- Pb2SnSTeSe [C2]: AM05 cell volume per atom 28.7 Å^3/atom
- Ga4PN2Sb [P-4m2]: r²SCAN-L D(E) averaged from about 0.2 eV below to about 0.2 eV above EF 0.253 states/eV per atom
- AgScGeO₄ [#82], in the unit cell of AgAlGeO₄: GGA-PBEsol lowest ω_opt(Γ) (< 0 if imaginary) 45.12 cm-1, relative permittivity εr (electronic contribution, averaged over directions) 3.838, orientationally averaged refractive index in the long-wavelength limit 1.959, ne − no -0.054
- In4GaP5 [R3m]: r²SCAN E_f -0.38 eV per atom
- ScRuGa₅ [#123]: HSE cell volume per atom 17.0 Å^3/atom
- Ti₂LiAl₃ [#65], in the unit cell of Ti₂ZnAl₃: HSE calculated energy gap 0.00 eV
- Hf3TiC2N2 [P4/mmm]: PET-OMat-S (machine-learned potential) bulk modulus B0 246 GPa
- Pd3In2 [P-3m1]: r²SCAN E_f -0.43 eV per atom
- Zr₂NbIr₂ [#71]: GGA-PBEsol bulk modulus B0 194 GPa
- CdTe₅ [#10]: r²SCAN cell volume per atom 32.0 Å^3/atom
- CaS₃ (calcium trisulfide) [#41], biaxially strained by -2.25% in the (001) plane: PET-OMAD-S (machine-learned potential) strain energy 4.797 meV/atom, mean in-plane normal stress in the tension-positive convention -1.598 GPa
- Li₂HgGeS₂Se₂ [#5]: GGA-PBEsol (remark: doubtful) static dielectric constant 11.3
- HfMoSi₄C₆ [#25]: r²SCAN lowest ω_opt(Γ) (< 0 if imaginary) 65.49 cm-1
- Ti₃C₂Ge MAX phase, biaxially strained by -1.6% in the (0001) plane: r²SCAN cell volume per atom 12.0 Å^3/atom
- Hf₂SnPtSe₈ [#10], uniaxial strain ε = -1.2% along [100]: vdW-DF-cx calculated energy gap 0.00 eV
- Hf2Ge [I4/mcm], +4.5% uniaxial strain along [100], other dimensions held: MS0 strain energy 28.21 meV/atom, σ_uniaxial (tensile > 0) 10.18 GPa